Computed values

chlorine-passivated Si(100)-2×1 surface with one chlorine atom on each dimer atom, etch step Cl2(g) → Cl (on the site's neighbour Si) + Cl (on the site's own Si), with the surface's Si-Si (the named bond) parted (the first reaction of Cl2 near the Si-Si dimer bond of (*O)(*Si)(*SiCl)SiCl; O inserted in one of its back bonds), computational cell spanning 1.18 nm² in the surface plane
functional: HSE06-D3(BJ)//r2SCAN+rVV10
remark: r2SCAN+rVV10 missed its lab check on barriers; another bond may react more easily
activation barrier (from the adsorbed state): 0.77 eV
transition-state energy (relative to the separated reactants): 0.56 eV
reverse barrier: 2.84 eV
overall barrier (largest rise from any state to a later one): 0.77 eV

added Na atom in a-SiO₂, midgap Fermi level
functional: DFT (r2SCAN)
remark: not checked against measurements; a learned potential made the glass
most stable charge state: 1 e

HfCl₃(NH₂) → HfCl₃ + NH₂ (gas phase)
functional: PBE0-D3(BJ)//ωB97X-D3(BJ)
remark: not checked against measurements
bond dissociation energy at 0 K: 4.54 eV

gas-phase dissociative ionization e⁻ + Al(vinyl)Cl → Al(vinyl) + Cl⁺ + 2 e⁻
functional: r2SCAN-D4//ωB97X-D3(BJ)
remark: not checked against measurements
thermochemical threshold energy at 0 K: 16.93 eV

2H-aluminum nitride, substitutional Ru impurity at the Al site (Ru_Al), μ_tot(q = 0) = 1 μB, μ_tot(q = -1) = 2 μB
functional: HISS
remark: the spin is unsure; such values missed their lab check
vertical emission energy if radiative (electron capture at charge 0): 2.00 eV
vertical photoionization energy (electron release from charge -1): 3.59 eV
vertical emission energy if radiative (hole capture at charge -1): 3.02 eV
vertical photoionization energy (hole release from charge 0): 4.62 eV

bare CoSi2(111), ending in a Si-Co-Si trilayer, surface Si atom (bonded to 3 Co and 2 Si, and to C of the adsorbate; level with the adsorbate-free surface's top heavy atom; one of 2 alike) beside intact adsorbed thiophene, coverage 0.91 per nm²
functional: r2SCAN on r2SCAN+rVV10 geometries
Bader charge of Si (ground state): 0.98 e
Bader charge of Si (with the core hole, counting its charge): -0.04 e

Pca2₁ Hf₀.₅Zr₀.₅O₂ with 6.25% Sn on the cation sites, (001)-oriented film at 0% biaxial strain, single Hf₁₅Zr₁₅Sn₂O₆₄ special quasirandom structure
functional: DFT (LDA)
remark: not checked against measurements
theoretical band gap (counting any defect levels): 3.7 eV

ZrO₂ (polar orthorhombic Pca2₁) doped with Er on 6.25% of the cation sublattice and charge-balanced by vacancies on 1.56% of O sites, ε_biax = +2%, (111) film, one Zr₃₀Er₂O₆₃ SQS, monodomain, axes: 1 long, 3 along P (P = 0 in fluorite)
functional: r2SCAN+rVV10
remark: not checked against measurements
elastic constant C44: 74 GPa
elastic constant C55: 53 GPa
elastic constant C66: 89 GPa

amorphous InGaZnO4 of low density (5.24 g/cm³), O atom (bonded to 2 Ga and 1 Zn; 2.78 Å from the defect) at interstitial H (charge -1; as a hydroxyl; nearest metals Zn at 2.5 Å, In at 2.7 Å, Zn at 2.7 Å, Ga at 3.0 Å and Zn at 3.2 Å)
functional: LAK on r2SCAN geometries
remark: such values missed their lab check; a learned potential made the glass; metals trap two of the electrons, and in HSE06 such forms are almost never as stable as charge +1; includes a lasting rearrangement of the glass
quadrupole coupling C_Q of ¹⁷O: 3.95 MHz

MoF₆* + H* → MoF₅* + HF* on the Mo/N-terminated β-Mo₂N(001) surface
functional: harmonic transition-state theory on rev-vdW-DF2
remark: this method missed its lab check on barriers; the saddle has no imaginary mode on a rigid slab; a lower path, on which other bonds change too, may exist
log10 of the forward rate constant in s⁻¹ (200 °C, per site at unit coverages): -1.6
log10 of the forward rate constant in s⁻¹ (300 °C, per site at unit coverages): 0.5
log10 of the forward rate constant in s⁻¹ (400 °C, per site at unit coverages): 2.0

gaseous HfI(NMe2)3, name: tris(dimethylamido)iodohafnium
functional: ωB97M-V//ωB97X-D3(BJ)
remark: not checked against measurements
vertical ionization energy: 8.11 eV
adiabatic ionization energy: 7.53 eV

bare Ir(111), surface Ir atom (bonded to 9 Ir, and to C of the adsorbate; 0.1 Å above the adsorbate-free surface's top heavy atom) beside intact adsorbed CF3COOH, coverage 0.98 per nm²
functional: r2SCAN on r2SCAN+rVV10 geometries
Bader charge of Ir (ground state): 0.03 e
Bader charge of Ir (with the core hole, counting its charge): -0.13 e

WSi₂ (tungsten disilicide) (space group I4/mmm, #139), off-center H on W's site
functional: RPBE
remark: not checked against measurements
formation energy relative to that of H's most stable site (extreme W-rich limit, where a native defect costs no energy): 5.63 eV
formation energy relative to that of H's most stable site (extreme Si-rich limit, where a native defect costs no energy): 0.00 eV
formation energy relative to that of H's most stable site (chemical potentials midway between their two extremes): 1.98 eV

In₂O₃ (amorphous), In atom (bonded to 5 O; 3.33 Å from the defect) at an O vacancy holding two H (charge 0; as two H on metals; the missing O was bonded to 4 In; nearest metals In at 2.1 Å, In at 2.4 Å, In at 2.7 Å, In at 2.8 Å and In at 3.5 Å)
functional: DFT (r2SCAN)
remark: such values missed their lab check, which had only other elements; a learned potential made the glass; includes a lasting rearrangement of the glass
quadrupole coupling C_Q of ¹¹⁵In: -277 MHz
field-gradient asymmetry η: 0.61

bare W(110), bis(cyclopentadienyl)dihydridomolybdenum adsorbed on a full inhibitor layer of butanethiol (bound by BuSH → C4H9* + S* + ½ H2; 2.7 per nm²), 1.48 nm² cell
functional: transition-state theory on rev-vdW-DF2//r2SCAN+rVV10
remark: not checked against measurements; with estimated vibrations
Arrhenius activation energy of molecular desorption (250 °C): 0.53 eV
log10 of the rate constant of molecular desorption in s⁻¹ (150 °C): 10.7
log10 of the rate constant of molecular desorption in s⁻¹ (250 °C): 12.0
log10 of the rate constant of molecular desorption in s⁻¹ (350 °C): 12.8

methyl-functionalized amorphous SiO₂ (model of SiOCH) with 2.8 Si-CH₃/nm² and 1.4 OH/nm², reaction O-H* + Ru(tmm)(CO)3 → O-Ru(CO)3(tmm·H)* (Ru(tmm)(CO)3 = tricarbonyl(trimethylenemethane)ruthenium) at a full inhibitor layer of octylphosphonic acid (bound by OctPO3H2 + OH* → PC8H18O3* + H2O; 0.7 per nm²), 10 Pa gas pressure, 1.45 nm² cell
functional: transition-state theory on r2SCAN+rVV10
remark: not checked against measurements; one patch of a glass that a learned potential made; the slab may have a lower form; with estimated vibrations
log10 of the prefactor of the reaction from the adsorbed state in s⁻¹ (250 °C): 13.1
log10 of the rate constant of the reaction from the adsorbed state in s⁻¹ (250 °C): -10.9

zincite (zinc(II) oxide), vacancy on Zn's site, -2 charge state, 1 × 10²⁰ defects per cm³, at 300 K within the relaxation time approximation, excluding scattering by free carriers
functional: r2SCAN + T-matrix and Boltzmann transport
remark: this method missed its lab check on dopants that give free carriers; the defect's scattering is probably a little low; a lower structure may have been missed; this charge state may not be the stable one; rough, as an atom is too loosely held to be harmonic
phonon frequency (below which 50% of the heat is carried): 2.1 THz
phonon mean free path (below which 50% of the heat is carried): 41 nm

O vacancy close to the Si(001)/HfO₂ interface, interface 2 between the lower (001) face of Si and amorphous HfO₂, 5.2 Å into the HfO₂, 3 Hf nearest neighbours
functional: hybrid DFT (HSE06)
remark: one site in one model; the defect moves or rebonds away from this site
net spin moment (charge state +2): 0.00 μB
shortest distance across the vacancy, Hf-Hf (charge state +2): 3.03 Å

gas-phase ion-pair formation e⁻ + AlMe2(SMe) → AlMe(SMe)⁺ + CH3⁻ + e⁻
functional: r2SCAN-D4//ωB97X-D3(BJ)
remark: not checked against measurements
thermochemical threshold energy at 0 K: 9.95 eV

aqueous cleavage of the Si-H bond of Si(SiH3)(NH2)(OH)-H (a cluster model of silicon with nitrogen) by HF, microsolvated by 3 extra waters, 1 mol/L etchant, associative route, not the most favorable path found
functional: ωB97M-V/SMD//B3LYP-D4
remark: this method missed its lab check
Gibbs energy barrier at 25 °C (largest rise from the reactants or any minimum reached first): 105.1 kJ/mol

chromium-doped wurtzite AlN (16.7% of cation sites), unstressed, disorder represented by a single Al₄₀Cr₈N₄₈ quasirandom cell
functional: HSE06 on r2SCAN+rVV10 geometries
remark: this method missed its lab check
theoretical band gap (counting any defect levels): 1.5 eV

amorphous In-Ga-Zn-O (In:Ga:Zn = 5:1:6), H atom (neighbours Zn at 1.63 Å (which has 3 O), Zn at 1.76 Å (4 O); nearest O at 2.37 and 2.42 Å) at interstitial H (charge 0; as H on metal; nearest metals Zn at 1.6 Å, Zn at 1.8 Å, Zn at 2.4 Å, Zn at 3.2 Å and Zn at 3.3 Å)
functional: LAK on r2SCAN geometries
remark: a learned potential made the glass; the structure isn't a minimum in HSE06; this form is never the stable one in HSE06
isotropic ¹H hyperfine coupling: 293 MHz
principal ¹H hyperfine value (smallest in size): 291 MHz
principal ¹H hyperfine value (middle in size): 293 MHz
principal ¹H hyperfine value (largest in size): 295 MHz

amorphous hydrogenated silicon carbonitride (a-SiCN:H) containing 21 at.% hydrogen (Si₄₆N₃₂C₂₆H₂₈ model), one Ar atom, lowest-energy solute site in one amorphous cell, centred 2.22 Å from the nearest atom of the solute-free host, minimum solute–host separation r(Ar–H) = 2.26 Å
functional: r2SCAN on r2SCAN+rVV10 geometries
remark: not checked against measurements; the glass is a bond-switching model
solution energy (from the free gas, negative if bound): 0.37 eV

Pt(111) with 0.9 F/nm² on the terrace, etch step *Pt + *F → PtF(g) (the Pt is an adatom, and takes F from the terrace), simulation cell with a 1.07 nm² cross-section parallel to the surface
functional: r2SCAN+rVV10
remark: not checked against measurements; another form of the site takes a further ligand with no barrier; its electronic state is in doubt
reaction energy (to the adsorbed products, before desorption): -0.89 eV

the gas-phase dissociative electron attachment e⁻ + TaCl2(OEt) → TaCl2 + OEt⁻
functional: ωB97M-V//ωB97X-D3(BJ)
remark: not checked against measurements; spin-contaminated; a ground state's spin is unsure
thermochemical threshold energy at 0 K: 3.60 eV

two-atom system of uncharged P and Hf in free space, lowest state identified, atoms colliding head-on, vs. initial relative kinetic energy
functional: scalar-relativistic Hartree-Fock
remark: not checked against measurements
distance of closest approach (at 1000 eV): 0.568 Å
distance of closest approach (at 3000 eV): 0.3986 Å

rutile GeO2 (space group P42/mnm), Sb on Ge's site, charge +1, no free-carrier scattering, 1e20 defects/cm³, averaged over directions
functional: r2SCAN + T-matrix and Boltzmann transport
remark: this method missed its lab check on dopants that give free carriers
lattice thermal conductivity at 300 K (with only the defect's mass change): 48.8 W/(m K)

C on Si's site with added H near the interface of SiO2 on the polar faces of 4H-SiC, 3.2 Å into the 4H-SiC from interface 1, the Si face, (0001), of 4H-SiC against SiO2
functional: DFT (r2SCAN)
remark: one site in one model; the passivant doesn't stay bonded at the defect; not checked against measurements
binding energy (positive if bound) relative to a free H atom (charge +1 before and after): 3.90 eV
binding energy (positive if bound) relative to a free H atom (charge 0 before and after): 2.30 eV
binding energy (positive if bound) relative to a free H atom (Fermi level at the VBM of 4H-SiC): 3.40 eV
binding energy (positive if bound) relative to a free H atom (Fermi level at mid-gap of 4H-SiC): 2.30 eV

CH₃CHCH₂ adsorbed on the (101̄2) facet of NbSi₂ with Si as the terminating layer
functional: detailed balance with unit sticking on rev-vdW-DF2
remark: this method missed its lab check on binding energies
log10 of the desorption rate constant in s⁻¹ (200 °C): 6.9
log10 of the desorption rate constant in s⁻¹ (300 °C): 8.8
log10 of the desorption rate constant in s⁻¹ (400 °C): 10.1

Sc-doped wurtzite AlN with Sc on 50% of cation sites, filling adjacent (0001) planes one after another, no external stress, supercell composition Al₂₄Sc₂₄N₄₈
functional: DFT-PBEsol
remark: the same calculation in r2SCAN+rVV10 missed its lab check
optical permittivity perpendicular to c: 5.88
optical permittivity along c: 5.88

alpha-germanium monoselenide (space group Pnma, #62), substitutional P impurity at the Ge site (P_Ge), growth conditions chosen to minimise the dopant's formation energy, chemical potentials of -0.06 eV (P) and 0 eV (Ge) referenced to the elements
functional: r2SCAN+rVV10 with HSE06 band edges
remark: not checked against measurements
formation energy with Fermi level at valence band top (charge +1): 0.52 eV
formation energy with Fermi level at valence band top (charge 0): 1.57 eV
formation energy with Fermi level at valence band top (charge -1): 2.28 eV
formation energy with Fermi level in mid gap: 1.20 eV

one H substituting for O in amorphous In-Ga-Zn oxide (In:Ga:Zn = 1:2:1)
functional: HSE06 (relaxed in HSE06)
remark: a learned potential made the glass; not checked against measurements; the RPA puts such levels lower in energy; some of its traps are shallow in r2SCAN, and may ionise in a larger cell
standard deviation over sites of the transition level (+1/-1): 0.32 eV
standard deviation over sites of the transition level (+1/-1, after any downhill hop at each charge): 0.29 eV